Simulation summary

Within r²SCAN+D3(BJ)-ATM, Zn substituting for Al (site 4 of 5) in Ti4CuAl5 (space group P3m1) (1 in 20) is found to have a substitution energy of 0.5 eV.